{"formula": "TaNbInSi", "sg": "P-3m1", "xc": "MACE-MPA-0 (machine-learned potential)", "formation energy [eV per atom]": 0.02}